r²SCAN gives a (101)-oriented chalcopyrite BeGeN₂ surface (top layer half a plane of N, then Be) a calculated gap at face of 0.00 eV.

r2SCAN with HSE06 band edges predicts that a lutetium-on-rubidium antisite defect in RbLuO₂ (R3̄m, No. 166) has a unpaired electrons (charge +2) of 0.00 and a unpaired electrons (charge +1) of 1.

r²SCAN predicts that a (100)-oriented Ca₃Ga₂P₄ surface (C2/c, No. 15) (top layer half a plane of Ca, then P, from the bulk band edges) has an electron affinity of 1.03 eV.

HSE predicts that a defect pair of a carbon-for-silicon substitution and an aluminum-for-silicon substitution in alpha-quartz SiO₂ has a binding energy (positive if they attract) (Fermi level at the valence band's top) of 0.62 eV, a binding energy (positive if they attract) (Fermi level at mid-gap) of 0.43 eV and a binding energy (positive if they attract) (between neutral defects) of 1.14 eV.

r2SCAN with HSE06 band edges predicts that O vacancy in Ba2CaWO6 (I4/m) (site 4e at 0 0 0.27, in the growth that favours it most) (remark: further charges may be stable) has a formation energy with Fermi level in mid gap of -1.42 eV.

RPA+ on HSE06's orbitals predicts that interstitial helium diffusion in Al₂O₃ (θ-phase, q=0) (remark: this method missed its lab check) has a migration barrier (along [0 1 0]) of 0.86 eV.

r2SCAN with HSE06 band edges gives a fluorine-for-selenium substitution in Zn₂SeS (R3m, No. 160) (at the chemical potential limit most favorable to the defect) a formation energy with Fermi level at valence band top (charge +1) of -0.34 eV, a formation energy with Fermi level at valence band top (charge 0) of 2.12 eV and a formation energy with Fermi level at valence band top (charge -1) of 3.79 eV.

r2SCAN+rVV10 gives ZrP2S6 (R3) an exfoliation energy of 14.6 meV/Å², an exfoliation energy of 53 meV/atom, a layer ionisation energy of 6.81 eV and a layer electron affinity of 4.50 eV.

r2SCAN with HSE06 band edges gives a vacancy on the nitrogen sublattice in Ba₂CaC₆O₆N₆ (R3̄, No. 148) (remark: further charges may be stable) a transition level above valence band (+1/0) of 3.11 eV, a transition level below conduction band (+1/0) of 2.92 eV, a transition level above valence band (0/-1) of 4.32 eV and a transition level below conduction band (0/-1) of 1.71 eV.

r2SCAN+rVV10 gives a statistically disordered mixed crystal of Mg₀.₀₆₇Ge₀.₉₃₃Te (R3m, No. 160) a mean nearest neighbour distances (Ge–Te) of 3.02 Å and a mean nearest neighbour distances (Mg–Te) of 2.99 Å.

r²SCAN predicts that the (101) surface of Pd5HgSe (P4/mmm) (ending in Pd over Pd and Pd and, on the other side, ending in Pd over Pd and HgSe) has a mean surface energy of 1.14 J/m² and a mean tensile surface stress averaged over directions of 0.4 N/m.

r²SCAN predicts that a neutral vacancy on the titanium sublattice in TiNiAs (Pnma, No. 62) (Ti-rich conditions) has a formation energy of 1.55 eV.